Calculated properties

Calculations on orthorhombic Mg4SSe2Te in Aem2, No. 39 with evGW@r²SCAN yield a median energy of the optical transitions of 7.786 eV.
Calculations on trigonal YLuAl2O6 in P-3m1, No. 164 with r2SCAN yield a median energy of the optical transitions of 11.10 eV.
With PBEsol, we obtain for monoclinic Sn2BiInSe2S3 in Cm, No. 8 a median energy of the optical transitions of 1.823 eV.
Calculations on Al2PbZrO6 in R3 with G0W0+BSE yield a median energy of the optical transitions of 8.246 eV.
Calculations on orthorhombic CuGaSnSe4 in Imma, No. 74 (on the lattice of CuAlSnSe4) with r2SCAN yield a median energy of the optical transitions of 3.881 eV.
Calculations on N in C2221 with MS1 yield a median energy of the optical transitions of 12.46 eV.
With vdW-DF2, we obtain for tetragonal ordered Hg0.2Mg0.8S in I-4, No. 82 a median energy of the optical transitions of 6.348 eV.
With DD-RSH-CAM, we obtain for Cd2MgWO6 in P21/c a median energy of the optical transitions of 8.649 eV.
Calculations on tetragonal magnesium telluride in P42/mnm, No. 136 with PBEsol yield a median energy of the optical transitions of 4.909 eV.
With mBEEF, we obtain for C4O6 in P21/c a median energy of the optical transitions of 10.66 eV.
Calculations on monoclinic Li6Ba4TaNbN8 in C2, No. 5 with r2SCAN yield a median energy of the optical transitions of 6.154 eV.
With B3LYP, we obtain for monoclinic MgLi2SiS4 in C2, No. 5 a median energy of the optical transitions of 8.757 eV.
With GW (G0W0@r²SCAN), we obtain for monoclinic LaAlSe2 in Cm, No. 8 (at 1.5 GPa) a median energy of the optical transitions of 4.840 eV.
Calculations on orthorhombic CdAlF5 in Immm, No. 71 with r2SCAN yield a median energy of the optical transitions of 16.14 eV.
With r2SCAN, we obtain for rhombohedral CdSc2SnO6 in R3, No. 146 (+0.5% uniaxial strain along [0001]) a median energy of the optical transitions of 8.292 eV, an energy relative to the unstrained cell of 0.127 meV/atom and a uniaxial stress, positive in tension of 0.879 GPa.
With MS2, we obtain for rhombohedral Sr2BiSbO6 in R-3, No. 148 (on the lattice of Ca2BiSbO6) a median energy of the optical transitions of 7.426 eV.
With LDA, we obtain for HfPtS3Te in P3m1 (+4.5% uniaxial strain along [0001]) a median energy of the optical transitions of 2.573 eV, an energy relative to the unstrained cell of 2.672 meV/atom and a uniaxial stress, positive in tension of 0.986 GPa.
Calculations on tetragonal strontium aluminum tantalate in P4/mmm, No. 123 (P4/mmm order with 67% unlike pairs) with PBEsol yield a median energy of the optical transitions of 8.371 eV and an energy relative to the Fm-3m order of 46.39 meV/atom.
Calculations on orthorhombic Ag2HgSnS2Se2 in Fmm2, No. 42 with r²SCAN+D3(BJ) (remark: doubtful) yield a median energy of the optical transitions of 3.313 eV.
With TASK, we obtain for Ca3Ga2O6 in I4/mmm a median energy of the optical transitions of 10.67 eV.
Calculations on orthorhombic tantalum pentoxide in Pnma, No. 62 with PBEsol yield a median energy of the optical transitions of 7.224 eV.
With r2SCAN, we obtain for rhombohedral PbHfS3 in R-3, No. 148 a median energy of the optical transitions of 4.307 eV.
With r2SCAN, we obtain for tetragonal Ba2CuInO3S in P4/nmm, No. 129 (+3% shear strain between [110] and [001]) a median energy of the optical transitions of 6.786 eV and a shear stress of 1.355 GPa.
With MS1, we obtain for KBaAgHfS4 in P-42c a median energy of the optical transitions of 6.028 eV.
Calculations on triclinic LaY5Sc2O12 in P1, No. 1 (at 6 GPa) with PBEsol yield a median energy of the optical transitions of 8.665 eV.
Calculations on triclinic Cs2AlGaC4O12 in P-1, No. 2 (+2% uniaxial strain along [100]) with PBEsol yield a median energy of the optical transitions of 11.96 eV, an energy relative to the unstrained cell of 1.836 meV/atom and a uniaxial stress, positive in tension of 2.380 GPa.
With PBEsol, we obtain for Cs2CdPH in P21/m a median energy of the optical transitions of 3.628 eV.
With r²SCAN+D3(BJ), we obtain for CN6O in Pnma a median energy of the optical transitions of 6.765 eV.
Calculations on tetragonal Ca5Bi2O2 in P4/mmm, No. 123 (+3.6% biaxial strain in the (001) plane, other dimensions held) with G0W0+BSE yield a median energy of the optical transitions of 4.345 eV.
With rev-vdW-DF2, we obtain for hexagonal hafnium disulfide in P63/mmc, No. 194 a median energy of the optical transitions of 4.452 eV.
Calculations on tetragonal CaZrNb2O8 in I-4m2, No. 119 (+3% shear strain between [110] and [001]) with r2SCAN yield a median energy of the optical transitions of 8.091 eV, an energy relative to the unstrained cell of 0.930 meV/atom and a shear stress of 0.734 GPa.
Calculations on orthorhombic zinc aluminate in Cmcm, No. 63 with r2SCAN yield a median energy of the optical transitions of 12.78 eV.